DFT results

Within HSE06 hybrid DFT, Sc_Ca in CaF2 (space group Pnma) (1 in 8) (remark: doubtful: it includes the strain energy of another functional's geometry) is found to have a substitutional energy of 1.99 eV.